DFT results

r2SCAN predicts that the triclinic Co3NiAlSi3 (011) surface (No. 1) (spin-unpolarized) has a surface energy σ of 2.1 J m-2.
r2SCAN gives the (100) surface of Sr2Ca2MnTiGe2O12 (P1) (remark: may be polar) a surface energy σ of 1.3 J m-2.
r2SCAN predicts that the tetragonal YZr2NbO8 (114) surface (No. 121) has a surface energy σ of 1.2 J m-2.
r2SCAN+rVV10 predicts that the orthorhombic TbMnAsTe (001) surface (No. 59) has a surface energy σ of 0.5 J m-2.
r2SCAN+rVV10 gives the hexagonal BaSn2As2 (0001) surface (No. 194) a surface energy σ of 0.4 J m-2.
r2SCAN gives the cubic Zn2Co3MoS8 (100) surface (No. 215) (spin-unpolarized) a surface energy σ of 1.2 J m-2.
r2SCAN+rVV10 predicts that the zinc blende MnTe (100) surface has a surface energy σ of 0.5 J m-2.
r2SCAN predicts that the orthorhombic ZrMo3B2C2 (113) surface (No. 38) has a surface energy σ of 2.5 J m-2.